{"compound": "Be₂Al₆O₁₁", "space_group": "P-1, triclinic", "method": "DFT (r2SCAN)", "r2SCAN full-QHA average linear CTE at room temperature [10⁻⁶/K]": 6.4, "degree of cancellation of the positive thermal expansivity contribution by negative-γ phonon modes at room temperature (r2SCAN meta-GGA) [%]": 0.00}
{"compound": "Tl2HgCd3Te5", "space_group": "Cm", "method": "r²SCAN+rVV10", "r2SCAN full-QHA average linear CTE at room temperature [10⁻⁶/K]": 11.4, "degree of cancellation of the positive thermal expansivity contribution by negative-γ phonon modes at room temperature (r2SCAN meta-GGA) [%]": 14}
{"compound": "Ta₃BC₂", "space_group": "Cmcm, orthorhombic", "method": "DFT (r2SCAN)", "r2SCAN full-QHA average linear CTE at room temperature [10⁻⁶/K]": 5.1, "degree of cancellation of the positive thermal expansivity contribution by negative-γ phonon modes at room temperature (r2SCAN meta-GGA) [%]": 0.00}
{"compound": "CoNiB", "space_group": "P4/mbm, tetragonal", "method": "DFT (r2SCAN)", "r2SCAN full-QHA average linear CTE at room temperature [10⁻⁶/K]": 10.5, "degree of cancellation of the positive thermal expansivity contribution by negative-γ phonon modes at room temperature (r2SCAN meta-GGA) [%]": 0.00}
{"compound": "KAsTeO₆", "space_group": "P312, trigonal", "method": "r²SCAN+rVV10", "r2SCAN full-QHA average linear CTE at room temperature [10⁻⁶/K]": 11.8, "degree of cancellation of the positive thermal expansivity contribution by negative-γ phonon modes at room temperature (r2SCAN meta-GGA) [%]": 0.00, "lowest linear thermal expansion coefficient in any direction at room temperature (r2SCAN) [10⁻⁶/K]": 4.2, "largest principal thermal expansion coefficient at room temperature calculated with r2SCAN [10⁻⁶/K]": 24.5}
{"compound": "tetragonal ZrO₂", "method": "DFT (r2SCAN)", "r2SCAN full-QHA average linear CTE at room temperature [10⁻⁶/K]": 11.5, "degree of cancellation of the positive thermal expansivity contribution by negative-γ phonon modes at room temperature (r2SCAN meta-GGA) [%]": 0.00, "expt.": "linear thermal expansion coefficient = 10.5 10⁻⁶/K (tetragonal, ceramic, 303 to 873 K, Y2O3-stabilised (Y-TZP))"}
{"compound": "rock-salt MgSe", "method": "DFT (r2SCAN)", "r2SCAN full-QHA average linear CTE at room temperature [10⁻⁶/K]": 19.2, "degree of cancellation of the positive thermal expansivity contribution by negative-γ phonon modes at room temperature (r2SCAN meta-GGA) [%]": 0.00}
{"compound": "InAl(BO₃)₂", "space_group": "R-3, rhombohedral", "method": "DFT (r2SCAN)", "r2SCAN full-QHA average linear CTE at room temperature [10⁻⁶/K]": 5.5, "degree of cancellation of the positive thermal expansivity contribution by negative-γ phonon modes at room temperature (r2SCAN meta-GGA) [%]": 0.00, "lowest linear thermal expansion coefficient in any direction at room temperature (r2SCAN) [10⁻⁶/K]": 2.9, "largest principal thermal expansion coefficient at room temperature calculated with r2SCAN [10⁻⁶/K]": 10.4}
{"compound": "NaV₃O₆", "space_group": "P6₃/m, hexagonal", "method": "DFT (r2SCAN)", "r2SCAN full-QHA average linear CTE at room temperature [10⁻⁶/K]": 10.5, "degree of cancellation of the positive thermal expansivity contribution by negative-γ phonon modes at room temperature (r2SCAN meta-GGA) [%]": 0.00}
{"compound": "Li26AgBi9", "space_group": "P63/mcm", "method": "r²SCAN+rVV10", "r2SCAN full-QHA average linear CTE at room temperature [10⁻⁶/K]": 25.3, "degree of cancellation of the positive thermal expansivity contribution by negative-γ phonon modes at room temperature (r2SCAN meta-GGA) [%]": 10}